Calculated properties

[LDA on r²SCAN+rVV10 geometries] free-standing rutile (P42/mnm) TiO2(001) slab with 10 cation layers, 8 adsorbed H2O per face in a 2×2 cell (84 Å²) (remark: not checked against measurements; these methods wrongly put other TiO2 phases below rutile): energy relative to the bulk rutile (P42/mnm) phase and free H2O at 0 K = -201.6 meV per cation
[one-shot HSE06 on r²SCAN+rVV10 orbitals and geometries] a free-standing (101) film of 6 cation layers cut from rutile (P42/mnm) GeO2, 2×1 cell, with 1 H2O taken up on each face per 46 Å² cell (remark: not checked against measurements): energy relative to the bulk rutile (P42/mnm) phase and free H2O at 0 K = 279.5 meV per cation